compound	symmetry	system	theory	remark	result
non-crystalline Al2O3 with 7.2 surface OH groups per square nanometer	-	SiCl4 adsorbed, surface cell area 1.11 nm²	transition-state theory on HSE06-D3(BJ)//r2SCAN+rVV10	not checked against measurements; includes a surface proton's move; one patch of a glass that a learned potential made; the slab has a lower form	Arrhenius desorption activation energy of the intact molecule at 250 °C 0.91 eV; log10 k_des (k_des in s⁻¹) for desorption of the intact molecule at 150 °C 6.1; log10 k_des (k_des in s⁻¹) for desorption of the intact molecule at 250 °C 8.2; log10 k_des (k_des in s⁻¹) for desorption of the intact molecule at 350 °C 9.6; log10 k_des (k_des in s⁻¹) for desorption of the intact molecule at 450 °C 10.5
t-phase (P42/nmc) ZrO2 with Gd and Ge dopants on 6.25% and 3.12% of the cation sites and compensating vacancies on 1.56% of the O sublattice	-	fully relaxed, single Zr29Gd2GeO63 SQS	HSE06 on r2SCAN+rVV10 geometries	the same calculation in r2SCAN+rVV10 missed its lab check	energy relative to the polar orthorhombic Pca2_1 phase -22.7 meV per formula unit
wurtzite-type GaN with scandium substituted on 16.7% of the cation sites	-	zero stress, single Ga40Sc8N48 SQS, homogeneous polarization switching via the nonpolar h-BN-like phase	HSE06 on r2SCAN+rVV10 geometries	-	calculated band gap (at the transition state) 2.8 eV
cubic AlSb	F-43m	slip by 1/6[11-2] on the (111) plane, glide set, n = 2×10²⁰ cm⁻³	r2SCAN meta-GGA	not checked against measurements	unstable stacking-fault energy, relaxed only along the normal 1123 mJ/m²; position of the unstable stacking fault as a fraction of the slip vector (normal relaxation only) 0.5; ideal shear strength (atoms relaxed only normal to the slip plane) 14.71 GPa; GSFE at full slip (normal relaxation only) 27.6 mJ/m²
amorphous In-Ga-Zn oxide (In:Ga:Zn = 1:3:2)	-	O atom (bonded to 2 Ga and 1 Zn; 3.31 Å from the defect) at interstitial H (charge +1; as a hydroxyl; nearest metals Zn at 2.4 Å, Zn at 2.5 Å, In at 2.6 Å, Ga at 2.6 Å and In at 2.7 Å)	r2SCAN meta-GGA	such values missed their lab check; a learned potential made the glass	electric quadrupole coupling constant C_Q of the O-17 nucleus 5.82 MHz; η_Q 0.32
B_1 on clean TiN(100)	-	-	transition-state theory on rev-vdW-DF2 with r2SCAN+rVV10's prefactor	the same calculation in r2SCAN+rVV10 missed its lab check on barriers	single-path hopping rate in the most favorable direction at 25 °C 1.1e-06 s⁻¹; single-path hopping rate in the most favorable direction at 100 °C 0.0063 s⁻¹; single-path hopping rate in the most favorable direction at 250 °C 120 s⁻¹; single-path hopping rate in the most favorable direction at 400 °C 29000 s⁻¹
cubic Rb2SbBr6	Fm-3m	r2SCAN-optimized geometry	r2SCAN + Boltzmann transport with a constant mean free path	this method missed its lab check; without dispersion, so weakly bound layers or chains may lie too far apart	ordinary Hall coefficient for ω_cτ ≪ 1 at 295 K (R_H < 0 for electrons) -5.86 ×10⁻¹⁰ m³/C
ZnInGaO4	R3m	ordered model, (3 Ga + 1 Zn)-coordinated O site	DFT (PBEsol)	-	on-site IFC of O (softest axis) 5.9 eV/Å²; on-site force constant of O along the intermediate principal axis 17.6 eV/Å²; on-site IFC of O (stiffest axis) 17.6 eV/Å²
Cl_W at the (211) twin boundary in C11b WSi2	-	solute concentration at the boundary of 1 atom/0.85 nm²	RPBE	not checked against measurements	Rice-Wang change in cleavage work per impurity atom (negative when embrittling), impurity at its minimum-energy site on either cleaved surface -5.04 eV
amorphous In-Ga-Zn oxide (In:Ga:Zn = 10:1:1)	-	O atom (bonded to 3 In and 1 Ga; 3.21 Å from the defect) at interstitial H (charge +1; as a hydroxyl; nearest metals In at 2.6 Å, In at 2.7 Å, In at 2.7 Å, Ga at 2.9 Å and In at 3.0 Å)	LAK on r2SCAN geometries	such values missed their lab check; a learned potential made the glass	electric quadrupole coupling constant C_Q of the O-17 nucleus -2.19 MHz
the gas-phase dissociative ionization e⁻ + GaH(OH2) → Ga(OH2)⁺ + H + 2 e⁻	-	-	CCSD(T)//ωB97X-D3(BJ)	not checked against measurements	0 K thermochemical limit for the reaction 8.00 eV
p(2×2) asymmetric-dimer reconstruction of clean Si(100)	-	surface Si atom (bonded to 3 Si, and to S of the adsorbate; 0.4 Å below the adsorbate-free surface's top heavy atom) beside reacted SF6 (split into F3S (on Si) and 3 × F (on Si)), coverage 0.85 × 10¹⁴ cm⁻²	r2SCAN+rVV10	other products may be lower	lower end of the Si–Si bond-length range 2.34 Å; largest bonded Si–Si distance 2.42 Å; bond length between surface Si and adsorbate S 2.26 Å
pair of neutral Ag and Re atoms in vacuum	-	lowest-lying state found, measured from the free-atom dissociation limit	scalar-relativistic CCSD(T)	not checked against measurements; lacks spin-orbit coupling, which matters here	energy relative to the separated atoms at R = 1.8 Å 8.277 eV; energy relative to the separated atoms at R = 2 Å 2.913 eV; energy relative to the separated atoms at R = 2.2 Å 0.552 eV; energy relative to the separated atoms at R = 2.4 Å -0.427 eV
an adlayer of CH on Al/Sc-terminated Al3Sc(111)	-	1.16 nm² cell	rev-vdW-DF2	the surface itself rearranges; may be far too high, as forms that rebuild the surface were set aside	electron work function at a surface coverage of 8.6 nm⁻² 3.23 eV; electron work function at a surface coverage of 9.5 nm⁻² 3.54 eV
a-Si3N4 surface bearing 4.3 NH2 groups and 4.3 NH groups per nm²	-	tris(acetylacetonato)ruthenium adsorbed on a full inhibitor layer of acetic acid (bound by AcOH + NH2* → C2H3O2* + NH3; 4.3 per nm²), less one molecule per cell,, 1.16 nm² surface unit cell, gas-phase pressure of 10 Pa	transition-state theory on r2SCAN+rVV10	not checked against measurements; one patch of a glass that a learned potential made; the slab has a lower form; with estimated vibrations	base-10 logarithm of the equilibrium fractional coverage of the intact adsorbate at 250 °C, without reactions -5.0
surface-bound SiCl3F on silicon-terminated Mo5Si3(110)	-	-	optB88-vdW//rev-vdW-DF2	the same calculation in rev-vdW-DF2 missed its lab check on binding energies	harmonic Gibbs free energy of adsorption at 10 Pa and 200 °C 0.72 eV; harmonic Gibbs free energy of adsorption at 10 Pa and 300 °C 0.95 eV; harmonic Gibbs free energy of adsorption at 10 Pa and 400 °C 1.19 eV
aminated monoclinic HfO2(001), with 3.8 bridging NH2 and 3.8 bridging OH per nm²	-	reaction NH2* + aniline → NHPh* + NH3, 1.06 nm² cell	r2SCAN+rVV10	the slab has a lower form	ZPE correction to the transition-state energy, relative to the separated reactants -0.08 eV
W	Im-3m	free-standing 0.67 nm thick (110) film, 3 atomic layers, with 7 H atoms/nm² adsorbed in an ordered layer on the top face, 300 K, current along [1-1-1]	RPBE on rescaled r2SCAN geometries	not checked against measurements	G_ball/W (ΔE_F = -0.2 eV) 10.5 G₀/nm; G_ball/W (ΔE_F = -0.1 eV) 9.65 G₀/nm; G_ball/W (ΔE_F = +0.1 eV) 9.99 G₀/nm; G_ball/W (ΔE_F = +0.2 eV) 10.9 G₀/nm
hcp Ru (11-21)[1-100] symmetric tilt grain boundary containing Ag	-	solute concentration at the boundary of 1 atom/0.84 nm²	DFT (PBEsol)	the same calculation in r2SCAN missed its lab check	E_seg,min (from a bulk Ru substitutional site, negative if bound) -0.47 eV
aqueous-phase scission of the germanium–tin bond in GeH3-SnH3 (a molecular model for GeSn) by the OH⁻ ion	-	1 M etchant, +3 explicit H2O, direct reaction, no adduct formed	ωB97M-V/C-PCM//B3LYP-D4	this method missed its lab check	G(reactant complex) − G(separated reactants) at 25 °C 40.4 kJ/mol; G_rel of the first TS (Ge-O forming, Ge-Sn breaking) at 25 °C, referenced to the free reactants 58.5 kJ/mol; Gibbs energy with respect to the infinitely separated reactants of the intermediate with the bond cleaved and a new group attached to the centre at 25 °C 43.6 kJ/mol; G(TS2) − G(separated reactants) for H transfer at 25 °C 91.9 kJ/mol; G(product complex) − G(separated reactants) at 25 °C 46.9 kJ/mol
O-vacancy defect in an a-In-Ga-O film composition of In:Ga = 2:1 (atomic)	-	E_F at CBM, ½O2 as reference state, 180-atom structure no. 7	DD-PBE0	a learned potential made the glass; not checked against measurements	minimum formation energy among the sites for charge +2 2.05 eV; minimum formation energy among the sites for charge 0 2.50 eV
reaction CCCC* → 2 C2* on Al-terminated γ-TiAl(110)	-	-	optB88-vdW//rev-vdW-DF2	the same calculation in rev-vdW-DF2 missed its lab check	activation energy (E_a) relative to the adsorbed reactant state 0.70 eV
third intermediate in the aqueous cleavage of the Ge-O bond of GeF3-OSiH3 (a cluster model of SiGe's oxide) by HF with H3O⁺	-	3 further explicit waters, etchant at 1 mol/L, its parts already together, associative path; at this point: adduct	B3LYP-D4/C-PCM	-	distance between the central Ge and the leaving O 1.978 Å
aqueous conversion of [BiCl(OH)(H2O)4]⁺ (pentagonal pyramidal, singlet) to [BiCl(OH)(H2O)3]⁺ (square pyramidal, singlet)	-	equation balanced using liquid H2O	PBE0-D3(BJ)/SMD//B3LYP-D4 with no outer waters	not checked against measurements	Gibbs energy change under standard-state conditions at 25 °C -10.6 kJ/mol
monoclinic ZrO2	P21/c	Rh on Zr's site, in its lowest form at each charge	r2SCAN meta-GGA	not checked against measurements	lowest diagonal component of the elastic dipole tensor in its principal axes, for charge state -3 and a Fermi level at the valence band edge (positive if it swells the crystal) -1.4 eV; elastic dipole P_mid (intermediate eigenvalue, positive for outward expansion of the crystal), charge -3, E_F = VBM 10.2 eV; elastic dipole tensor, max. principal value (q = -3, E_F at VBM, > 0 for expansion) 16.9 eV
gaseous GaCl3(OMe2)	-	name: trichloro(dimethyl ether)gallium	ωB97M-V//ωB97X-D3(BJ)	-	Cl(3p) character of the hole left by vertical ionisation 100 %; r_rms of the orbital vacated on vertical ionisation 2.4 Å
the aqueous cleavage of the Si-O bond of SiF3-OB(OH)3⁻ (a cluster model of borosilicate glass) by water	-	3 further explicit waters, in pure water, associative path	PBE0-D3(BJ)/SMD//B3LYP-D4	this method missed its lab check; no saddle was found, so a constrained structure stands in for it	G(TS4) − G(separated reactants) for Si-O cleavage at 25 °C 20.2 kJ/mol
reaction of H2O2 with Ge(OH)2(OGeH3)2 in water to give Ge(OH)2(OOH)(OGeH3) and GeH3(OH)	-	un-ionized molecules at 1 M in pure water, without explicit solvation	r2SCAN-D4/SMD//B3LYP-D4	checked against only a few measurements	Δ_rG(25 °C) 11.2 kJ/mol
the gas-phase reaction BiF → Bi + F	-	-	ωB97M(2)//PBE0-D3(BJ)	not checked against measurements; spin-orbit coupling is treated only roughly	bond-breaking enthalpy at 298 K 375.7 kJ/mol
cyclo[CCCH2CH2CH(O)CHCH2CH2]* → cyclo[CCCH2CH2CCH(O)CH2CH2]* + H* on Ir(211)	-	-	harmonic transition-state theory on r2SCAN+rVV10//rev-vdW-DF2	the same calculation in rev-vdW-DF2 missed its lab check on barriers	lg(k_fwd/s⁻¹) at 200 °C 6.0; lg(k_fwd/s⁻¹) at 300 °C 7.3; lg(k_fwd/s⁻¹) at 400 °C 8.1; log₁₀(k_−1/s⁻¹), reverse step, per site with θ = 1 for each reacting adsorbate, T = 300 °C 4.2
splitting of chemisorbed CH2N into adsorbed CH2 and a nitrogen adatom on Si-terminated NiSi2(111)	-	-	r2SCAN+rVV10//rev-vdW-DF2	the same calculation in rev-vdW-DF2 missed its lab check	activation energy (E_a) relative to the adsorbed reactant state 1.78 eV
gaseous W(NMe2)	-	name: (dimethylamido)tungsten	ωB97X-D3(BJ)	-	net Hirshfeld charge on the W atom 0.01 e; dimethylamido ligand charge (Hirshfeld) -0.02 e; Hirshfeld spin density on W 2.96; Hirshfeld spin on the dimethylamide ligand 0.04